{"compound": "In₃AlP₄", "space_group": "No. 215", "system": "(001) biaxial strain, ε∥ = +2.4%, ε⊥ = 0", "method": "r²SCAN", "remark": "without LO-TO splitting", "highest zone-center phonon [cm-1]": 365}
{"compound": "IrNi₃Ge₂Si₂", "space_group": "No. 6", "method": "GGA-PBE", "remark": "doubtful: it includes the strain energy of another functional's geometry", "formation energy [eV/atom]": -0.42}
{"compound": "AlCl3", "space_group": "C2/m", "system": "-2.25% biaxial strain in the (001) plane", "method": "PBE+D3(BJ)", "remark": "without LO-TO splitting", "highest zone-center phonon [cm-1]": 458}
{"compound": "NiCuAl₂", "space_group": "No. 160", "method": "PET-OMat-S (machine-learned potential)", "elastic constant C44 [GPa]": 47.88, "Poisson's ratio (Hill average)": 0.332, "longitudinal speed of sound in a polycrystal [km/s]": 5.707, "transverse speed of sound in a polycrystal [km/s]": 2.860, "elastic Debye temperature [K]": 402.4}
{"compound": "ZrSiC₂", "space_group": "No. 186", "method": "AM05", "formation energy [eV/atom]": 0.04}
{"compound": "WRu", "space_group": "No. 123", "method": "MS2", "density of states within about 0.2 eV of the Fermi level [states/eV per atom]": 0.976, "mean Fermi velocity [10⁵ m/s]": 6.005}
{"compound": "MgGeO₂", "space_group": "No. 129", "method": "rVV10", "density [g/cm³]": 3.414, "mean distance to the nearest neighbour [Å]": 2.067, "lattice constant a [Å]": 3.910, "lattice constant c [Å]": 8.204, "mean distance from the Mg site to its 4 nearest neighbours [Å]": 1.962}
{"compound": "TiCrC2", "space_group": "P4/mmm", "method": "DFT-LDA", "remark": "not the ground state; doubtful", "volume [Å³/atom]": 8.8}
{"compound": "AgSbOTe", "space_group": "No. 156", "method": "GGA-PBEsol", "density [g/cm³]": 7.342, "mean distance to the nearest neighbour [Å]": 2.432, "lattice constant a [Å]": 3.525, "lattice constant c [Å]": 23.53, "mean distance from the Te site to its first shell of neighbours [Å]": 2.867}
{"compound": "BaSrHgAs₂", "space_group": "No. 156", "method": "r²SCAN", "remark": "doubtful", "density of states within about 0.2 eV of the Fermi level [states/eV per atom]": 0.079}
{"compound": "barium nitridoborate", "space_group": "No. 19", "system": "under biaxial strain of +2.4% in the (001) plane", "method": "GGA-PBE", "remark": "doubtful", "hole mass (harmonic mean over directions) [m_e]": 4.631}
{"compound": "NbTiCoSi2", "space_group": "I-4m2", "method": "GGA-PBE", "formation energy [eV/atom]": -0.34}
{"compound": "TiTaNbC3", "space_group": "P-3m1", "system": "P-3m1 order with 33% unlike pairs", "method": "GGA-PBEsol", "formation energy [eV/atom]": -0.78}
{"compound": "SnGeO₄", "space_group": "No. 65", "system": "under biaxial strain of +0.5% in the (001) plane", "method": "PET-MAD-S 1.6 (machine-learned potential)", "lowest optical phonon at the zone centre (negative if imaginary) [cm⁻¹]": 138.9}
{"compound": "CsRbH₂", "space_group": "No. 123", "method": "PET-OMat-S (machine-learned potential)", "shear modulus (Hill average) [GPa]": 7.09, "Young's modulus (Hill average) [GPa]": 17.86, "elastic constant C11 [GPa]": 43.03, "elastic constant C12 [GPa]": -3.26, "elastic constant C13 [GPa]": -2.59, "elastic constant C33 [GPa]": 42.03}
{"compound": "LiCu₂Zn", "space_group": "No. 123", "method": "SevenNet-l3i5 (machine-learned potential)", "formation energy [eV/atom]": -0.12}